First-principles data

* La at the coincidence interface of Cu(111) with N-terminated TiN(111), one solute atom per 0.66 nm², matched at 4:3 surface cells, rotated by 30°, TiN strained by -2.4% and -2.4%: r2SCAN (remark: this method missed its lab check; an idealized interface, with no sites tried inside the TiN; may depend strongly on the coverage; the two sides sheared, so it depends on the coverage) Rice-Wang change in work of separation per solute atom, solute on the Cu fracture surface (negative if embrittling) -1.33 eV, segregation-induced change in ideal work of fracture per unit area, solute ending up on the Cu fracture surface -0.32 J/m²
* zinc-blende gallium arsenide, S(As)–N(As), Cs-symmetric defect, net charge +1: r2SCAN (remark: the cell may be too small) N–Ga separation averaged over 4 neighbours of the defect's nitrogen atom (64-site supercell, single-k-point sampling) 2.083 Å, S–Ga separation averaged over 3 neighbours of the defect's sulfur atom (64-site supercell, single-k-point sampling) 2.479 Å, net μ_spin 0 μ_B
* w-aluminum nitride, point defect W(Al), charge 0, spin 3/2, about Cs symmetry, nucleus: Al with 4 N at 1.87 to 1.90 Å, 3.1 Å from the atom with the most spin, mean of 2 alike: HSE06 (remark: the ground state is unsure; the isotropic part lacks core polarization) isotropic ²⁷Al HFCC 8.27 MHz, ²⁷Al dipolar hyperfine coupling b (A∥ = a_iso + 2b) 0.74 MHz
* reaction Si₃H₈* → SiH₃SiHSiH₃* + H* on Ni-terminated δ-Ni₂Si(100) (axes b < a < c) precovered with 2.9 CH₂CHCH₂ per nm², slab cell with a surface area of 1.05 nm²: harmonic transition-state theory on RPBE//rev-vdW-DF2 (remark: the layer rearranges into a higher form than its reference, and a lower one may exist; an adsorbate has partly split; an adsorbed state may be short-lived) common logarithm of the rate constant of the back reaction in s⁻¹ per site, at 300 °C and unit coverages 9.9
* monoclinic hafnium oxide, Cuᵢ–Si(Hf), spin-1/2 center with charge 0 and roughly C1 symmetry: r2SCAN on HSE06 geometries N↑ − N↓ summed over all Cu atoms 0.36 electrons, N↑ − N↓ summed over all Hf atoms 0.04 electrons, N↑ − N↓ summed over all O atoms 0.32 electrons, N↑ − N↓ summed over all Si atoms 0.28 electrons
* TaC (space group Fm-3m), Cd on Ta's site: r2SCAN (remark: not checked against measurements) dissolution energy of Cd with elemental bulk Cd and Ta as reference states 5.12 eV
* gas-phase ligand exchange TiH(N(CH3)2)2Cl + SiH4 → TiH2(N(CH3)2)2 + SiH3Cl: PW6B95-D3(BJ)//ωB97X-D3(BJ) (remark: not checked against measurements; a lower saddle may exist; one step's saddle wasn't found in DFT) enthalpy of the singlet transition state for step 1 of 2 relative to the separated reactants at 298 K 109.4 kJ/mol
* amorphous In-Ga-Zn oxide (In:Ga:Zn = 2:1:3), In atom (with a share of the trapped electrons; neighbours O at 2.07, 2.21, 2.34 and 2.47 Å; nearest metal In at 2.72 Å; 2.84 Å from the defect) at interstitial H (charge -1; as a hydroxyl; nearest metals Ga at 2.3 Å, Zn at 2.6 Å, Ga at 2.6 Å, In at 2.8 Å and In at 2.8 Å): LAK on r2SCAN geometries (remark: such values missed their lab check, which had only other elements; a learned potential made the glass; metals trap two of the electrons, and in HSE06 such forms are almost never as stable as charge +1; includes a lasting rearrangement of the glass; the sign means little, as η is near 1) C_Q(¹¹⁵In) -337 MHz, EFG asymmetry parameter η 0.90
* amorphous In-Ga-Zn-O (In:Ga:Zn = 3:2:1), O atom (bonded to 3 In and 1 Ga; 2.68 Å from the defect) at an O vacancy holding one H (charge -1; as H on metal; the missing O was bonded to 3 In; nearest metals In at 1.9 Å, In at 2.0 Å, In at 2.4 Å, In at 3.0 Å and Ga at 3.5 Å): LAK on r2SCAN geometries (remark: such values missed their lab check; a learned potential made the glass; metals trap two of the electrons, and in HSE06 such forms are almost never as stable as charge +1; the sign means little, as η is near 1) ¹⁷O QCC (C_Q) -1.82 MHz
* rutile tin dioxide, point defect C(O), N↑ − N↓ equivalent to 1 μB at q = +5 and 0 μB at q = +4, higher-lying local minimum at q = +5: HISS (remark: it has rearranged away from the named sites; one charge is never the lowest (negative U); the same atoms are lower as another defect; an unsure charge correction) offset ΔQ of the potential energy curve minima for charge states +5 and +4 4.92 amu^½ Å, largest single-atom relaxation between charge states +5 and +4 0.40 Å
* OH-terminated amorphous SiO₂ (4.1 OH nm⁻²), band of the symmetric Ru-C stretch of CH bonded to two C and Ru (mixed with the Ru-O stretch of OH bonded to Ru and Si; one mode per cell) at the reacting site before the step O-H* + O-Ru(C5H5)* → (O)2Ru* + CpH (earlier: RuCp2 binds at O-H and loses Cp as CpH), 1.5 nm² per periodic cell: r2SCAN+rVV10 (remark: one small patch, and a learned potential made the glass) mean length of the bonds involved in the stretch 2.108 Å, interatomic force constant along the bond axis, from the Cartesian Hessian 9.0 eV/Å²
* the reaction CH3CH2I* → CH2CH2I* + H* on Ir(111) precovered with 3.1 acac per nm², 1.61 nm² cell, acac: acetylacetonate: RPBE//rev-vdW-DF2 (remark: the layer has a lower arrangement that the search missed; the barrier may be too high, as the path starts above the reactants' lowest state; the layer rearranges into a higher form than its reference, and a lower one may exist; the search may have missed a lower arrangement of the layer; the reactant is unbound in this method, so this means little) activation barrier relative to the adsorbed reactant 2.42 eV